Simulation summary

r²SCAN+U predicts that Mg2CoWO6 in C2/m has a calculated density of 5.64 g cm⁻³ and an E_compound − E_competing phases of 152 meV atom⁻¹.
r²SCAN+rVV10 gives monoclinic ZnGa2Se4 in P21/m, #11 a magnetic moment of 0.00 μB per atom.
r²SCAN+rVV10 predicts that the (11-20) surface of HfTiMnNiSi2 in P31m has a γ_surf of 2.52 J/m2.
r2SCAN meta-GGA predicts that orthorhombic Mg3ScAlN4 in Pnnm, #58 has a formation enthalpy of -1.05 eV/atom.
r²SCAN+U predicts that Li8Mn3Sn4O15 in Cm has a volume per atom of 10.6 Å3/atom.
r²SCAN+rVV10 predicts that hexagonal AuGaTiS4 in P63mc, #186 has a calculated density of 5.24 g cm⁻³, an E_compound − E_competing phases of 136 meV atom⁻¹, a crystal binding energy relative to isolated atoms of 4.26 eV/atom and a D(E_F) of 0.42 per eV per atom.
PBEsol+DMFT at 600 K, paramagnetic predicts that MgFeSiO4 olivine has a largest equal-time local moment along one axis in DMFT of 3.90 μB, a largest long-lived local moment of the paramagnet along a single axis from dynamical mean-field theory of 3.88 μB and a PM-phase electronic gap within DMFT of 3.9 eV.
r2SCAN meta-GGA gives PtGaAlO5 in P-1 a calculated density of 7.19 g cm⁻³, an E_compound − E_competing phases of 61 meV atom⁻¹ and a crystal binding energy relative to isolated atoms of 5.15 eV/atom.
r2SCAN meta-GGA predicts that Co7PtB in F-43m has a maximum on-site magnetic moment of 2.06 μB, a saturation magnetization of 1.38 T, a magnitude of the spin polarisation P at the Fermi energy of 59 % and an energy advantage of parallel spin alignment over the best alternative arrangement of 78 meV per magnetic atom.
r2SCAN meta-GGA gives monoclinic Sc3O4 in P21/c, #14 a maximum on-site magnetic moment of 0.06 μB, a saturation magnetization of 0.00 T and an energy advantage of parallel spin alignment over the best alternative arrangement of 8 meV per magnetic atom.
r²SCAN+rVV10 predicts that tetragonal La2Pu3 in I4/mmm, #139 has a maximum on-site magnetic moment of 5.09 μB, a saturation magnetization of 0.47 T, a magnitude of the spin polarisation P at the Fermi energy of 18 % and an energy advantage of parallel spin alignment over the best alternative arrangement of -95 meV per magnetic atom.
r2SCAN meta-GGA gives triclinic Cu5MgO8 in P-1, #2 a volume per atom of 10.2 Å3/atom.